compound; theory; remark; result
reaction Ru(C2H5)Cp(CO)2* → Ru(C2H5)(CO)2* + (Cp)* on Ru(10-15); rev-vdW-DF2; "this method missed its lab check; an earlier saddle may be higher; only an estimate, as no saddle converged"; "energy barrier for the surface reaction from the adsorbed initial state 0.68 eV; saddle-point energy with respect to the gaseous reactant -2.80 eV"
the reaction CH2CC* → CHCC* + H* on Mo(321); RPBE//rev-vdW-DF2; -; energy barrier for the surface reaction from the adsorbed initial state 0.57 eV